{"formula": "dissociative ionization of gas-phase SeBr₄ by electron impact to give SeBr₃⁺ + Br + 2e⁻", "xc": "PBE0-D3(BJ)//ωB97X-D3(BJ)", "remark": "not checked against measurements", "thermochemical threshold energy at 0 K [eV]": 9.21}
{"formula": "Ge–H bond rupture in aqueous medium with F⁻ as the etching species (SiGe represented by the cluster Ge(SiH₃)₃–H)", "case": "3 further explicit waters, etchant at 1 mol/L, direct path with no adduct", "xc": "LC-ωPBE-D3(BJ)/SMD//B3LYP-D4", "remark": "this method missed its lab check; a lower path may exist; ωB97M-V's barriers for Ge and SiGe are far above those from measured etch rates", "Gibbs energy barrier at 25 °C (largest rise from the reactants or any minimum reached first) [kJ/mol]": 195.7, "log10 of the Eyring rate per bond in s⁻¹ (25 °C, 1 mol/L of etchant)": -21.5}
{"formula": "an extra Rh atom in fluorosilicate glass (SiOF) with 7% F", "case": "mean over cells' lowest sites", "xc": "HSE06 on r2SCAN geometries", "remark": "not checked against measurements; the glass is a bond-switching model; inside a band", "transition level above valence band (+3/+2) [eV]": -1.10}
{"formula": "decomposition of adsorbed Al(CH₃CH(CH₂)CH₃)3F to adsorbed Al(CH₃CH(CH₂)CH₃)2F and adsorbed CH₃CH(CH₂)CH₃ on RuAl(100) with Al termination", "xc": "r2SCAN+rVV10//rev-vdW-DF2", "remark": "the same calculation in rev-vdW-DF2 missed its lab check; only an estimate, as no saddle converged", "activation barrier from the adsorbed reactant [eV]": 1.06}
{"formula": "pristine Co(0001)", "case": "Mo atom (bonded to 2 O and 2 Cl, and to Co of the surface) of intact adsorbed MoO2Cl2, coverage 1.19 per nm²", "xc": "r2SCAN ΔSCF on r2SCAN+rVV10 geometries", "remark": "its lab check passed, but had no case like this; partly dissociated, with a bond stretched by over 18%; its calibration, in a metal, may not carry over; at best metastable, as a reacted form is lower; about the mean of a spin-split line; less sure for a transition metal in a compound", "core-level Mo 3d5/2 binding energy (from the Fermi level, calibrated to one measured line) [eV]": 229.27}
{"formula": "gas-phase reaction Al(C2H5)2(EtCp) → Al(C2H5)2 + EtCp", "xc": "ωB97M(2)//PBE0-D3(BJ)", "remark": "not checked against measurements", "reaction enthalpy at 298 K [kJ/mol]": 341.2}
{"formula": "OH-terminated amorphous Al₂O₃ (7.2 OH nm⁻²)", "case": "reaction MeSH → SMe* + H* (by S-H scission; MeSH = methanethiol), 1.11 nm² cell, gas at 10 Pa", "xc": "transition-state theory on HSE06-D3(BJ)//r2SCAN+rVV10", "remark": "r2SCAN+rVV10 missed its lab check on sticking probabilities; one patch of a glass that a learned potential made; the slab has a lower form; with estimated vibrations", "log10 of the rate constant of the reaction from the adsorbed state in s⁻¹ (250 °C)": 6.1}
{"formula": "surface reaction CH₃N(CH₂)NH₂_ads → CH₃N(CH)NH₂_ads + H_ads on single-crystal Ru(0001)", "xc": "harmonic transition-state theory on rev-vdW-DF2", "remark": "this method missed its lab check on barriers", "log10 of the forward rate constant in s⁻¹ (200 °C)": 9.0, "log10 of the forward rate constant in s⁻¹ (300 °C)": 9.7, "log10 of the forward rate constant in s⁻¹ (400 °C)": 10.2, "log10 of the backward rate constant in s⁻¹ (300 °C, per site at unit coverages)": 7.1}
{"formula": "Si₄₄N₆₂H₂₆ model of a-SiN:H with 20% hydrogen content", "case": "reaction Si-H + HBr → Si-Br + H2 of one molecule with one Si-H bond, at one 1.48 Å bond picked as typical, with the attacked Si bonded to 2 H and 2 N, and the leaving H to 1 Si", "xc": "rev-vdW-DF2 on r2SCAN+rVV10 geometries", "remark": "not checked against measurements; the glass is a bond-switching model", "energy of the molecule beside the bond before it reacts (relative to the free gas and the empty glass) [eV]": 1.70}
{"formula": "neutral complex [Zn(NO₃)₂(H₂O)₄] in water", "case": "octahedral, singlet, ligand bound by 2 O; ligand, in any protonation state: nitrate", "xc": "B3LYP-D4/C-PCM with no outer waters", "bond length from Zn to the ligand's O [Å]": 2.159, "shortest bond length from Zn to water [Å]": 2.102, "longest bond length from Zn to water [Å]": 2.124}
{"formula": "zinc blende CdS", "case": "Ta-on-Cd substitution", "xc": "DD-RSH-CAM", "remark": "spin-orbit coupling matters here, and is left out; less sure for a partly filled d or f shell", "transition level above valence band (+3/+2) [eV]": 1.33, "transition level below conduction band (+3/+2) [eV]": 1.35, "transition level above valence band (+2/+1) [eV]": 1.75, "transition level below conduction band (+2/+1) [eV]": 0.93}
{"formula": "CaBe2Ge2-type YIr₂Si₂", "case": "r2SCAN structure", "xc": "HSE06 + Boltzmann transport with a constant relaxation time", "remark": "the same calculation in r2SCAN missed its lab check on Hall coefficients for a constant mean free path; so anisotropic that a polycrystal's value can lie far from the mean", "ordinary weak-field Hall coefficient at 295 K (negative if electron-like) (field along a) [×10⁻¹⁰ m³/C]": 4.92, "ordinary weak-field Hall coefficient at 295 K (negative if electron-like) (field along c) [×10⁻¹⁰ m³/C]": -1.41, "ordinary weak-field Hall coefficient at 295 K (negative if electron-like) (averaged over directions) [×10⁻¹⁰ m³/C]": 2.81}
{"formula": "single copper atom on free-standing graphene with a C monovacancy under a 6% biaxial tensile strain", "xc": "r2SCAN+rVV10", "remark": "not checked against measurements; leaving the opening costs more", "barrier to pass through the sheet from where it lands [eV]": 0.22}
{"formula": "one Ni atom on suspended single-layer 1T-ZrS₂ with a closest-spaced pair of V_S, one per face", "xc": "rev-vdW-DF2 on r2SCAN+rVV10 geometries", "remark": "the same calculation in r2SCAN+rVV10 missed its lab check; the empty opening is metastable", "binding energy (at its deepest site, against the free atom, positive if bound) [eV]": 5.13, "energy relative to the free atom (at the transition state for passing through) [eV]": -3.83, "energy relative to an adatom on the pristine sheet (at its deepest site) [eV]": -0.41, "energy relative to an adatom on the pristine sheet (at the transition state for passing through) [eV]": 0.89}
{"formula": "Mo on Se's site beside a vacancy of Se in the same plane in free-standing monolayer 2H-MoSe2", "xc": "HSE", "remark": "such sites, shapes and spins missed their lab check", "net spin moment (charge +1) [μB]": 1}
{"formula": "bare Co(0001) versus methylated amorphous SiO2 (a model of SiOCH), with 2.8 Si-CH3 and 1.4 OH per nm²", "case": "initial uptake of tricarbonyl(trimethylenemethane)ruthenium after the inhibitor bis(dimethylamino)dimethylsilane (100 Pa; a layer with a one-molecule gap in each cell wherever it stays, which leaves Co(0001) and SiOCH with none), precursor at 10 Pa", "xc": "transition-state theory on optB88-vdW//r2SCAN+rVV10 (no better than guessing on published processes)", "remark": "r2SCAN+rVV10 missed its lab check on sticking probabilities; first steps on ideal surfaces, not a film's selectivity; one patch of a glass that a learned potential made; the slab may have a lower form; this approach missed its lab check on selectivity; uptake on Co(0001) may be too high; uptake on SiOCH may be too low", "log10 of the uptake rate on Co(0001) over that on SiOCH (150 °C)": 8.2}
{"formula": "gas-phase dissociation SnMe3(dmp)⁺ (rearranged) → SnMe2(dmp)⁺ + CH3", "case": "dmp: 3-dimethylaminopropyl", "xc": "ωB97M-V//ωB97X-D3(BJ)", "remark": "not checked against measurements", "dissociation energy at 0 K [eV]": 0.25}
{"formula": "H-covered Si(001)-2×1, strained by +3.0% in its plane", "case": "reaction H* + H* → H2(g) (recombinative desorption) at the two atoms of one dimer (Si-H and Si-H), 2.51 nm² cell", "xc": "HSE06-D3(BJ)//r2SCAN+rVV10", "remark": "r2SCAN+rVV10 missed its lab check on barriers", "activation barrier [eV]": 2.63, "reverse barrier (from the adsorbed products) [eV]": 0.55}
{"formula": "first intermediate in the aqueous cleavage of the Ge-S bond of Ge(OH)3-SGeH3 (a cluster model of sulfur-passivated germanium) by HF with H3O⁺", "case": "3 further explicit waters, etchant at 1 mol/L, its parts already together, associative path; at this point: adduct", "xc": "B3LYP-D4/C-PCM", "Ge-S distance (bond to the leaving group) [Å]": 2.224, "Ge-F distance (new bond) [Å]": 1.999, "angle between the new bond and the bond to the leaving group [degrees]": 85}
{"formula": "gaseous Mo(EtCp)(CO)2", "case": "name: dicarbonyl(ethylcyclopentadienyl)molybdenum", "xc": "B2GP-PLYP-D3(BJ)//ωB97X-D3(BJ)", "remark": "not checked against measurements; a ground state's spin is unsure", "adiabatic ionization energy (the cation is rearranged) [eV]": 6.67}
{"formula": "bare TiN(100)", "case": "reaction [C5H7O2]* + TiCl4 → Cl* + [C5H7O2]TiCl3* at a full inhibitor layer of acetylacetone (enol) (bound by Hacac → C5H7O2* + ½ H2; 3.4 per nm²), less one molecule per cell,, 1.78 nm² cell", "xc": "optB88-vdW//r2SCAN+rVV10", "remark": "not checked against measurements", "reaction energy (from the separated reactants to the adsorbed products) [eV]": -1.22}
{"formula": "substitutional Rh on one Si site 0.6 Å below the Si-terminated C54-TiSi₂(111) surface", "case": "axes a < b < c, Rh relaxes off the site", "xc": "BEEF-vdW on rescaled rev-vdW-DF2 geometries", "remark": "the same calculation in rev-vdW-DF2 missed its lab check on pure metals; the clean surface is partly reconstructed; metastable, as a structure with a displaced host atom lies lower", "substitution energy (Rh taken from solid Rh, Si returned to solid Si) [eV]": 0.54, "segregation energy (from the like site 4.4 Å deep, negative if this site is favored) [eV]": 0.01}
{"formula": "the reaction CH3C(CH)OH* → CH3C(CH)O* + H* on Cu(111)", "xc": "r2SCAN+rVV10//rev-vdW-DF2", "remark": "not checked against measurements", "reaction energy (each species adsorbed separately) [eV]": -0.33}
{"formula": "SF₆ on the unpassivated (111) face of bixbyite-phase Y₂O₃", "case": "coverage 0.52 per nm², intact", "xc": "r2SCAN+rVV10", "remark": "at best metastable, as a reacted form is lower in r2SCAN+rVV10", "shortest bond from adsorbate F to surface Y [Å]": 2.78, "largest change in S-F bond length on adsorption [Å]": 0.024}
{"formula": "4H-SiC", "case": "S in an interstitial position, in the lowest form on its migration path", "xc": "r²SCAN", "remark": "a rival form or path lies close; not checked against measurements", "lowest principal value of the elastic dipole (positive if it expands the crystal) (charge 0) [eV]": 11.8, "middle principal value of the elastic dipole (positive if it expands the crystal) (charge 0) [eV]": 22.7, "highest principal value of the elastic dipole (positive if it expands the crystal) (charge 0) [eV]": 43.7}
{"formula": "fluorinated m-HfO₂(1̄11) slab with F coverage of 18.3 nm⁻²", "case": "one impact of a neutral 5 eV H atom, incident along the normal, aimed at a point 0.1 Å from the highest Hf atom, on a line that passes 0.54 Å from F 1.8 Å above the top and 0.10 Å from Hf at the top, slab at 0 K, at the moment of the greatest force on the projectile", "xc": "r²SCAN", "remark": "not checked against measurements; one trajectory, not a mean", "potential energy (relative to the slab at rest and the projectile far away) [eV]": 2.81}
{"formula": "orthorhombic Y₃Ru", "sg": "No. 62", "case": "r2SCAN structure, axes c < a < b", "xc": "PBEsol + Boltzmann transport with a constant relaxation time", "remark": "the same calculation in r2SCAN missed its lab check on Hall coefficients for a constant mean free path", "ordinary weak-field Hall coefficient at 295 K (negative if electron-like) (field along a) [×10⁻¹⁰ m³/C]": -7.74, "ordinary weak-field Hall coefficient at 295 K (negative if electron-like) (field along b) [×10⁻¹⁰ m³/C]": -6.24, "ordinary weak-field Hall coefficient at 295 K (negative if electron-like) (field along c) [×10⁻¹⁰ m³/C]": 1.28, "ordinary weak-field Hall coefficient at 295 K (negative if electron-like) (averaged over directions) [×10⁻¹⁰ m³/C]": -4.23}
{"formula": "titanium–rubidium neutral-atom pair in isolation", "case": "lowest electronic state found, relative to the separate atoms", "xc": "scalar-relativistic r2SCAN", "remark": "not checked against measurements; r2SCAN's free Ti atom has a configuration that isn't the lowest in CCSD(T)", "interaction energy (1.6 Å apart) [eV]": 12.85, "interaction energy (1.8 Å apart) [eV]": 5.901, "interaction energy (2 Å apart) [eV]": 2.692, "interaction energy (2.2 Å apart) [eV]": 1.207, "interaction energy (2.4 Å apart) [eV]": 0.454, "interaction energy (2.6 Å apart) [eV]": 0.005}
{"formula": "gas-phase dissociative electron attachment e⁻ + 4-NCC6H4NH2 → C7H5N2 (SMILES N#Cc1ccc([NH])cc1) + H⁻", "case": "parent molecule: 4-aminobenzonitrile", "xc": "CCSD(T)//ωB97X-D3(BJ)", "remark": "not checked against measurements", "thermochemical threshold energy at 0 K [eV]": 3.25}
{"formula": "β-Si₃N₄(0001) slab with surface densities of 6.0 nm⁻² for Cl and 6.0 nm⁻² for NH", "case": "aniline adsorbed, 1.50 nm² cell, gas at 10 Pa", "xc": "transition-state theory on r2SCAN+rVV10", "remark": "not checked against measurements", "log10 of the equilibrium fractional coverage by the intact molecule, ignoring reactions (250 °C)": -9.1}
{"formula": "F on O's site in amorphous In-Ga-Zn oxide (In:Ga:Zn = 1:3:6)", "case": "at an O site originally bonded to Ga at 1.82 Å, Ga at 1.83 Å, Zn at 1.98 Å", "xc": "HSE06 (relaxed in HSE06)", "remark": "a learned potential made the glass; not checked against measurements; one site in one model; the ion has left its site, so it's more like an interstitial near a neutral vacancy", "transition level below conduction band (+1/-1) [eV]": -0.15}
{"formula": "amorphous In-Ga-Zn oxide (In:Ga:Zn = 2:1:2)", "case": "O atom (bonded to 3 In and 1 Ga at 1.95 to 2.34 Å), defect-free, quenched sample 2", "xc": "LAK on r2SCAN geometries", "remark": "such values missed their lab check; a learned potential made the glass", "quadrupole coupling C_Q of ¹⁷O [MHz]": -1.06}